Calculated properties

| Formula | Space group | System | Functional | Remark | Result |
|---|---|---|---|---|---|
| Ag₃PO₄ (silver phosphate) | I-42m | free carriers (electrons) | r2SCAN + spin-orbit coupling | The undoped crystal's own electrons and holes change the coefficient by 10 μV/K or more up to 10¹⁸ per cm³ at 600 K and up to 10¹⁹ at 900 K, and the second set's often at heavier doping and lower temperature too. Those values hang on the gap, and on giving electrons and holes the same relaxation time. r2SCAN usually makes a gap too narrow. HSE06 gives these bands a gap of 1.64 eV | (S²σ/τ)_max at T = 300 K 2.6 ×10¹⁰ W/(m K² s); (S²σ/τ)_max at T = 600 K 7.2 ×10¹⁰ W/(m K² s); (S²σ/τ)_max at T = 900 K 13 ×10¹⁰ W/(m K² s) |
| ZnVAsO6 | P-31c | - | r2SCAN + spin-orbit coupling | - | undoped electrical conductivity over relaxation time along the a axis at 900 K 0.00085 ×10¹⁸ per Ω m s; σc/τ (undoped, 900 K) 0.00040 ×10¹⁸ per Ω m s |
| CuPdZr₂F₁₁ | C2/m | - | r²SCAN | - | dNN(Cu–F) 1.96 Å; dNN(Zr–F) 1.97 Å; dNN(Pd–F) 2.18 Å |
| TlI | Cmcm | - | r2SCAN+rVV10 | without LO-TO splitting | highest Γ-point phonon frequency 73 cm-1 |